amorphous InGaZnO4 (a-InGaZnO4), O atom (bonded to 2 In and 2 Zn; 3.12 Å from the defect) at interstitial H (charge +1; as a hydroxyl; nearest metals Zn at 2.2 Å, In at 2.5 Å, In at 2.6 Å, Ga at 2.6 Å and In at 2.7 Å) / HSE06 on r2SCAN geometries (remark: such values missed their lab check; a learned potential made the glass) / quadrupole coupling C_Q of ¹⁷O: 2.02 MHz